First-principles data

r2SCAN gives orthorhombic Pd₅Mg₂Te in Pbam a ρ of 9.07 g cm⁻³, an energy relative to the most stable decomposition products of 16 meV atom⁻¹, a cohesive energy (E_coh) of 3.83 eV per atom and a density of states at the Fermi energy of 0.44 per eV per atom.